Simulation summary

compound, symmetry, case, theory, remark, Li–P nearest-neighbour bond length for charge 0 [angstrom], magnitude of the Li displacement from its lattice site for defect charge 0 [angstrom]
GaAl₃P₄, No. 215, "Li_Al, an ordered alloy", r2SCAN, this charge state isn't settled, 2.39, 0.06